DFT results

tetragonal AlCa2O4 (2 1 1) [I4/mmm, #139]
functional: r²SCAN
surface formation energy: 1.12 J/m^2

orthorhombic Gd2NaTe3 (0 1 1) [Immm, #71]
functional: r²SCAN
surface formation energy: 0.46 J/m^2

orthorhombic GaMg2N4P (1 1 0) [Pmn2_1, #31]
functional: r²SCAN
surface formation energy: 1.48 J/m^2

trigonal AlFe4Ge (11-20) [P3m1, #156]
functional: r²SCAN
surface formation energy: 1.47 J/m^2